compound & symmetry & system & method & remark & ΔE$_{f}$ [eV atom⁻¹] & lab value \\
\hline
Al$_{2}$B$_{3}$P$_{5}$ & R3m & - & PET-OMat-S (machine-learned potential) & - & -0.26 & - \\
zinc metasilicate (ZnSiO$_{3}$) & C2/m & - & revTPSS & doubtful: it includes the strain energy of another functional's geometry & -2.06 & ZnSiO3 (phase not stated): formation enthalpy -294.6 kcal/mol (298 K) \\
B$_{2}$NSb & C2/m & - & rev-vdW-DF2 & - & 0.08 & - \\
ZnSn3O4 & P4mm & - & SevenNet-l3i5 (machine-learned potential) & doubtful: it includes the strain energy of another functional's geometry & -1.19 & - \\
AuAg$_{2}$CuIn & R3m & - & DFT (PBEsol) & - & 0.08 & - \\
La$_{4}$Ti$_{3}$O$_{12}$ & R$\bar{3}$ & - & PW91 & doubtful: it includes the strain energy of another functional's geometry & -3.36 & - \\
TaReS$_{2}$Se$_{2}$ & P3m1 & - & DFT-LDA & doubtful: it includes the strain energy of another functional's geometry & -0.68 & - \\
ordered Mg$_{0.375}$Zn$_{0.625}$Te & Pmm2 & Pmm2 chemical order, 54% hetero-pairs & DFT (PBEsol) & - & -0.54 & - \\
In3GaO6 & R3 & - & r2SCAN meta-GGA & doubtful: it includes the strain energy of another functional's geometry & -1.89 & - \\
TaTi3Si4 & Pm & - & LAK & doubtful: it includes the strain energy of another functional's geometry & -0.64 & - \\
Y$_{3}$SiF$_{5}$ & P$\bar{6}$2m & - & DFT (PBEsol) & - & -3.01 & - \\
Mo2S2SeTe & P3m1 & - & PET-MAD-S 1.6 (machine-learned potential) & doubtful: it includes the strain energy of another functional's geometry & -0.70 & - \\
In2AsSb & P3m1 & - & DFT (PBEsol) & - & -0.10 & - \\
Ge$_{2}$HfSnO$_{6}$ & P4/mmm & - & DFT (PBE) & - & -1.59 & - \\
BaPbHf2O6 & P4/mmm & - & r2SCAN meta-GGA & doubtful: it includes the strain energy of another functional's geometry & -3.27 & - \\
MoZrN$_{2}$ & P4/mmm & - & vdW-DF & - & -1.13 & - \\